{"formula": "monoclinic MoSi2O7", "sg": "C2, #5", "xc": "hybrid DFT (HSE06)", "calculated direct band gap [eV]": 5.44}